DFT results

rhombohedral AgAl4 (R-3m, no. 166), uniaxial strain ε = +2% along [11-20] by HSEsol => volume 16.4 Å³/atom
orthorhombic CdNZr2 (Cmcm, no. 63) by PET-OMat-S (machine-learned potential) => volume 17.2 Å³/atom
triclinic S3Se3VZr2 (P1, no. 1) by rVV10 => volume 22.9 Å³/atom
monoclinic ordered Ta0.5Nb0.5PtPd4 (C2/m, no. 12), uniaxial strain ε = +1.5% along [100] by HSE06 hybrid DFT => volume 15.3 Å³/atom
weberite-type La3TaO7 (Cmcm), +0.5% uniaxial strain along [100] by PET-OMat-S (machine-learned potential) => volume 15.3 Å³/atom
monoclinic Cl2PtTe (P2_1/m, no. 11) by r²SCAN+rVV10+SOC => volume 25.2 Å³/atom
CdIn2SiO6 (R3) by DFT (PBEsol) => volume 11.4 Å³/atom
trigonal Ga2Pt2Zn (P-3m1, no. 164) by TM => volume 16.0 Å³/atom
Ni5SiAs (P4/mmm), -1% uniaxial strain along [001] by DFT (PBEsol) => volume 11.5 Å³/atom
monoclinic ordered W0.5Mo0.5S2 (Cm, no. 8) by PET-OMat-S+D3(BJ) (machine-learned potential) => volume 17.6 Å³/atom
tetragonal Al4Co5Fe2Mn (I4/mmm, no. 139) by MACE-MPA-0 (machine-learned potential) => volume 11.9 Å³/atom
CaIrRhO6 (P312) by MACE-MPA-0 (machine-learned potential) => volume 13.4 Å³/atom